Sn2S2SeTe (P3m1, No. 156) (uniaxial ε_[1-100] = +1%, ε⊥ = 0) was studied in r2SCAN+D3(BJ), where its electronic density of states near the Fermi level (within about 0.2 eV) equals 0.178 states/eV per atom, its elastic strain energy equals 0.786 meV atom⁻¹ and its longitudinal stress in uniaxial tension (+) or compression (−) equals 0.897 GPa. Hf4AlSiC2 (P-6m2, No. 187) was studied in DFT-r2SCAN, where its electronic density of states near the Fermi level (within about 0.2 eV) equals 0.358 states/eV per atom. Within rev-vdW-DF2, Au3Zn2 (Immm, No. 71) (constrained to the Au3Cu2 lattice) is found to have an electronic density of states near the Fermi level (within about 0.2 eV) of 0.250 states/eV per atom. NbCo4Al (F-43m, No. 216) (-1.5% uniaxial strain parallel to [001]) was studied in LAK, where its electronic density of states near the Fermi level (within about 0.2 eV) equals 1.133 states/eV per atom. Within DFT-HSE06, TiNiSi4 (R-3m, No. 166) is found to have an electronic density of states near the Fermi level (within about 0.2 eV) of 0.249 states/eV per atom. Within DFT-HSE06, GaAuBi2 (R3m, No. 160) (under 1.5 GPa) is found to have an electronic density of states near the Fermi level (within about 0.2 eV) of 0.417 states/eV per atom and an avg. Fermi velocity vF of 6.834 10⁵ m/s. Sc2C (R-3m, No. 166) was studied in MS-B86bl, where its electronic density of states near the Fermi level (within about 0.2 eV) equals 0.534 states/eV per atom and its avg. Fermi velocity vF equals 1.622 10⁵ m/s. Within WC, Ti6N (P-31m, No. 162) is found to have an electronic density of states near the Fermi level (within about 0.2 eV) of 0.896 states/eV per atom. Within r2SCAN+rVV10, MnFe2ZnN (P4/mmm, No. 123) ((110)-plane biaxial strain: -1%) is found to have an electronic density of states near the Fermi level (within about 0.2 eV) of 0.490 states/eV per atom, a spin polarization near EF of -65.96 %, a largest local magnetic moment (spin contribution) of 3.158 μB, an elastic strain energy of 2.415 meV atom⁻¹ and an average in-plane stress (tensile positive) of -3.273 GPa. Within DFT-HSE06, TaGe2 (P6222) is found to have an electronic density of states near the Fermi level (within about 0.2 eV) of 0.308 states/eV per atom. TiGaSi (Cmcm, No. 63) (-0.8% uniaxial strain parallel to [010]) was studied in DFT-PBEsol, where its electronic density of states near the Fermi level (within about 0.2 eV) equals 0.506 states/eV per atom, its elastic strain energy equals 0.448 meV atom⁻¹ and its longitudinal stress in uniaxial tension (+) or compression (−) equals -1.361 GPa. Within TPSS, L10 AuCu (P4/mmm) (+1% uniaxial strain along [110]) is found to have an electronic density of states near the Fermi level (within about 0.2 eV) of 0.302 states/eV per atom, an avg. Fermi velocity vF of 9.556 10⁵ m/s, an elastic strain energy of 0.288 meV atom⁻¹ and a longitudinal stress in uniaxial tension (+) or compression (−) of 0.808 GPa.